Simulation summary

At the r²SCAN on HSE06 geometries level, Mo on Al's site in wurtzite AlN (P63mc) (charge -1, spin 2, about C1 symmetry, nucleus: Al with 4 N at 1.82 to 1.90 Å, 3.19 Å from the atom with the most spin) (remark: the isotropic part lacks core polarization) shows an isotropic ²⁷Al HFCC of 7.86 MHz and a ²⁷Al anisotropic hyperfine constant b (A∥ = a + 2b) of -0.49 MHz.
According to RPBE ΔSCF on r²SCAN+rVV10 geometries, a Hf atom (bonded to 4 N) of intact adsorbed Hf(NEtMe)4 on clean (110) surface of tungsten (θ = 0.67 nm⁻²) (remark: its lab check passed, but had no case like this; its calibration, in a metal, may not carry over; less sure for a transition metal in a compound) has a BE(Hf 4f7/2) relative to the Fermi edge with single-line experimental calibration of 15.07 eV.
According to r²SCAN+rVV10, a C atom (in a molecule with no bond to the surface; bonded to 2 H, O and C; one of 4 alike) of intact adsorbed Si(OEt)4 on hydroxyl-terminated α-Al2O3(0001) at a bridging OH coverage of 15.3 nm⁻² (θ = 0.73 nm⁻²) has a bond length d(C-H) of 1.09 angstrom, a bond length d(C-O) of 1.45 angstrom, a length of the C–C bond of 1.51 angstrom and a height relative to the topmost heavy atom of the surface before adsorption of 3.0 angstrom.
According to G0W0@ωB97X-D3(BJ)//ωB97X-D3(BJ), gaseous Mo(NtBu)Cl2 (name: (tert-butylimido)dichloromolybdenum) (remark: not checked against measurements) has an ionisation energy of occupied level 13, counted from the highest, degenerate levels grouped of 13.5 eV, an ionisation energy of occupied level 14, counted from the highest, degenerate levels grouped of 13.7 eV, an ionisation energy of occupied level 15, counted from the highest, degenerate levels grouped of 14.6 eV, an ionisation energy of occupied level 16, counted from the highest, degenerate levels grouped of 15.9 eV, an ionisation energy of occupied level 17, counted from the highest, degenerate levels grouped of 16.3 eV and an ionisation energy of occupied level 18, counted from the highest, degenerate levels grouped of 18.5 eV.
According to r²SCAN+rVV10, the band of the bend of SiH bonded to three C (mixed with the Si-C stretch of C bonded to four Si; the highest in wavenumber of 3 such; one mode per cell) at the reacting site after the step SiH4(g) → SiH3* + H* (at two bonded surface atoms (bare Si and bare C)) on otherwise H-saturated 4H-SiC(11-20) surface (simulation cell of 1.1 nm²) (remark: the product may have lower forms) has a harm. freq. of 911 cm⁻¹.
According to r²SCAN+rVV10, InMe3 adsorbed on α-cristobalite SiO2(101) with 4.9 NH2 per nm² (molecular adsorbate, areal density 0.61 nm⁻²) (remark: the surface is metastable, as it has a lower form) has a surface distortion energy of 0.26 eV, an adsorbate preparation energy of 0.12 eV, an interaction term of the adsorption energy, with adsorbate and surface in their deformed geometries of -1.53 eV and an E_c^nl contribution to E_ads of -0.30 eV.
At the r²SCAN+rVV10//rev-vdW-DF2 level, CH3CH2OH* → CH3CH2O* + H* on Mo(110) precovered with 5.3 I/nm² (A = 1.12 nm²) (remark: the same calculation in rev-vdW-DF2 missed its lab check on clean surfaces' barriers; the layer rearranges into a higher form than its reference, and a lower one may exist; any barrier to entering the layer is left out) shows an apparent activation energy relative to the gas-phase reactant of -0.43 eV.
According to LAK on r²SCAN geometries, an O atom (bonded to 1 In, 1 Ga and 1 Zn at 1.87 to 2.07 Å) in amorphous In-Ga-Zn oxide (In:Ga:Zn = 5:1:3) (defect-free, quenched sample 5) (remark: such values missed their lab check; a learned potential made the glass) has a NQCC C_Q for ¹⁷O of 4.74 MHz.
According to rev-vdW-DF2, the band of the N-H stretch of weakly hydrogen-bonded NH bonded to two Si (one mode per cell) at the reacting site after the step Ru(chd)(CO)3 → Ru(chd)(CO)2* + CO (chd = 1,3-cyclohexadiene) on β-Si3N4(0001) with 6.0 NH2 and 6.0 NH per nm² (1.5 nm² cell) (remark: the product may have lower forms) has a mean bond distance of the stretching bonds of 1.027 angstrom.
According to optB86b-vdW on r²SCAN geometries, tin diffusion via vacancies in hexagonal titanium diboride (P6/mmm, no. 191) (occupying the Ti lattice site, associated with a missing Ti atom) (remark: the same calculation in r2SCAN missed its lab check; may not be converged with the cell's size; an upper bound) has an activation energy for diffusion with a frozen-in vacancy concentration of 5.09 eV.
At the RPBE//rev-vdW-DF2 level, the reaction SiHCl3* → SiHCl2* + Cl* on Si-terminated Mo3Si(110) precovered with 8.9 Si per nm² (1.35 nm² cell) (remark: it binds differently on the clean surface; the clean surface's value is doubtful) shows a ΔE_a,app (covered − clean), with gas-phase reference states of 0.83 eV.
According to ωB97M-V/SMD//B3LYP-D4, Si-Si back-bond oxidation of edge SiF2-Si on an H-saturated Si10 cluster mimicking a (100) silicon face, by H2O2 and HCl in water (3 additional explicit water molecules, 1 M preassociated etchant, stepwise oxidation) (remark: this method missed its lab check; in ωB97M-V/SMD it lies below a neighboring minimum, so is no barrier from that side) has an activation free energy ΔG‡ from the isolated reactants to TS1 at 25 °C (H transfer with formation of the Si-O bond) of 52.3 kJ/mol.
At the rev-vdW-DF2 level, F-precovered Rh(111) (11.9 F per nm²) with adsorbed HCO (A = 1.01 nm²) (remark: this method missed its lab check on clean surfaces; an adsorbed state may be short-lived) shows a formation energy taking CH4(g), H2O(g) and H2(g) as reference states of 2.04 eV and a change in E_ads with respect to the pristine surface (positive = less strongly bound) of 0.83 eV.
According to LAK on r²SCAN+rVV10 geometries, 2H-WS2 (P63/mmc) with F on 6.25% of the S sites (2.3×10²¹ cm⁻³) (bulk layered crystal, periodic array of neutral dopants, at the undoped r2SCAN+rVV10 lattice, site symmetry m, no spin-orbit coupling) (remark: not checked against measurements; another form is close in energy, and other methods may prefer it; one dopant per cell can't show mixed charge states) has a no. of free carriers per dopant (host conduction or valence band) of 0.00.
At the HSE06 level, a Sc_{Ga}-V_{Ga} pair in wurtzite gallium nitride (charge q = -1, electron spin 1, symmetry ≈ Cs) shows a spin population summed over all Ga atoms of -0.03 electrons, a spin population summed over all N atoms of 2.02 electrons and a spin population summed over all Sc atoms of 0.00 electrons.
At the DD-r²SCAN level, a vacancy of Si in ZrSiO4 (I41/amd) (net spin 0 μB at charge -2 and 1 μB at charge -3, in a metastable form at charge -3) (remark: one charge is never the lowest (negative U)) shows a (-2/-3) charge transition level above the VBM of 6.39 eV and a (-2/-3) charge transition level below the CBM of 1.29 eV.
According to rev-vdW-DF2 with spin-orbit coupling, a bilayer of MoSiGeN4 (N-Ge-N-Mo-N-Si-N from the bottom) on MoSi2N4 in AbBcBbA BaAcAaB stacking (sites lettered from the bottom, anions in capitals, strained to a common lattice) (remark: not checked against measurements) has a valence-band maximum (VBM) at Γ vs. vacuum above the slab of -4.854 eV, a layer-resolved VBM weight (layer 1, numbered bottom to top) of 98 %, a layer-resolved VBM weight (layer 2, numbered bottom to top) of 2 %, a CBM at K vs. vacuum (top surface) of -3.946 eV, a fraction of the CBM state localized on layer 1 from the bottom of 0.00 % and a fraction of the CBM state localized on layer 2 from the bottom of 100 %.
At the r2SCAN level, an O atom (bonded to 3 Ga; 3.63 Å from the defect) at interstitial H (charge +1; as a hydroxyl; nearest metals Ga at 2.4 Å, Zn at 2.6 Å, Zn at 2.6 Å, Ga at 2.6 Å and Zn at 2.7 Å) in Ga-Zn-O in the amorphous phase (Ga:Zn at. ratio 1:1) (remark: not checked against measurements; a learned potential made the glass; without the cell's charged background, about 0.2 eV higher per unit of positive charge; with the core hole its sign may differ) shows an O 1s binding energy shift in the initial-state approximation, relative to the O mean in the pristine film of 0.50 eV and an O 1s binding energy shift in the initial-state approximation, relative to the same atom without the defect of 0.18 eV.
At the harmonic transition-state theory on optB88-vdW//rev-vdW-DF2 level, the reaction RuO(cymene)* → Ru(cymene)* + O* on Ru(10-15) precovered with 8.9 O per nm² (1.69 nm² cell, cymene: p-cymene) (remark: the same calculation in rev-vdW-DF2 missed its lab check on clean surfaces' barriers; the layer rearranges into a lower form than its reference; the layer has a lower arrangement that the search missed; the search may have missed a lower arrangement of the layer) shows a log₁₀(k_−1/s⁻¹), reverse step, per site with θ = 1 for each reacting adsorbate, T = 300 °C of 4.0.
At the CCSD(T)//ωB97X-D3(BJ) level, the gas-phase ion-pair formation e⁻ + CoCl2(OMe2) → CoCl(OMe2)⁺ + Cl⁻ + e⁻ (remark: not checked against measurements) shows a 0 K thermochemical threshold energy of 7.42 eV.
According to r²SCAN molecular dynamics, the recoil ejection of OH from the surface of rearranged form of bare monoclinic HfO2(001), then modified (added HCl: 0.9 per nm²) (kick along the outward normal to the group OH as a whole, which has 2 O-Hf bonds to the surface and whose O lies 0.94 Å below the highest atom, 1.06 nm² cell at 0 K) (remark: not checked against measurements; may be off, as the trajectory didn't conserve energy well; the threshold for a recoil of one of its atoms alone could be quite different) has a threshold recoil energy of 7.51 eV and a threshold recoil energy as a multiple of the removal energy without relaxation of 1.19.
At the r²SCAN+rVV10 level, Ta(NtBu)(NEt2)3 adsorbed on Si(110), with one H on each top Si atom (molecular adsorbate, areal density 0.60 nm⁻²) shows a shortest adsorbate-surface H(ads)···Si(surf) contact (non-bonded) of 2.87 angstrom and a largest Ta-N bond length change, adsorbed minus free molecule of 0.013 angstrom.
According to LAK on r²SCAN geometries, an O atom (bonded to 1 Ga and 3 Zn; 3.84 Å from the defect) at an O vacancy with one H 4.2 Å away (charge -1; as H on metal; the missing O was bonded to 1 Ga and 3 Zn; the metals nearest to the vacant site are Zn at 1.4 Å, Zn at 1.4 Å, Zn at 1.6 Å, Zn at 3.4 Å and Zn at 3.4 Å) in a-InGaZnO (In:Ga:Zn = 1:3:6) (remark: such values missed their lab check; a learned potential made the glass; metals trap two of the electrons, and in HSE06 such forms are almost never as stable as charge +1) has a NQCC C_Q for ¹⁷O of -2.75 MHz.
According to RPBE, In at the Cu/β-Si3N4 coincidence phase boundary, (111) plane of Cu against (0001) plane of β-Si3N4 (solute coverage 1 atom per 0.50 nm², 9:1 coincidence cell, 0° rotation, Si3N4 strained -0.3% and -0.3%) (remark: the same calculation in r2SCAN missed its lab check; an idealized interface, with no sites tried inside the Si3N4; the conductor would break within itself first; the fracture surfaces are metastable; holds only for this coverage, as the guest rebuilds the face; includes a transfer of charge that parted faces wouldn't have) has a change in ideal work of separation per segregant atom, Rice-Wang thermodynamic model, segregant on the Si3N4 fracture surface (negative if embrittling) of -0.67 eV.